{"compound": "ZnO(10-10) (wurtzite, clean surface)", "system": "surface O atom (bonded to 3 Zn, and to Al of the adsorbate; 0.2 Å below the adsorbate-free surface's top heavy atom) beside the adsorbed product of the step AlMe2* → AlMe* + Me* (earlier: AlMe3 monomer dissociates at its bond to Me), surface coverage 0.75 nm⁻²", "method": "HSE06 ΔSCF on r²SCAN+rVV10 geometries", "remark": "its lab check passed, but had no case like this; the product may have lower forms", "core-level O 1s binding energy (from the vacuum level of the adsorbate-free surface, calibrated to one measured line) [eV]": 535.11, "core-level O 1s binding-energy shift (relative to the substrate's own line) [eV]": -0.26}
{"compound": "α-cristobalite SiO2(101) with 4.9 single silanols per nm²", "system": "O atom (in CHNiO2; bonded to C and Ni; one of 2 alike) of the adsorbed product of the step O-Ni(C5H5)* + HCOOH → O-Ni(O2CH)* + CpH (earlier: NiCp2 binds at O-H and loses Cp as CpH), coverage 0.61 per nm²", "method": "r²SCAN ΔSCF on r²SCAN+rVV10 geometries", "remark": "its lab check passed, but had no case like this; the product may have lower forms", "core-level O 1s binding energy (from the vacuum level of the adsorbate-free surface, calibrated to one measured line) [eV]": 538.07, "core-level O 1s binding-energy shift (relative to the substrate's own line) [eV]": 0.10, "initial-state part of the O 1s shift (relative to the substrate's own line) [eV]": 0.23, "final-state (screening) part of the O 1s shift (relative to the substrate's own line) [eV]": -0.13}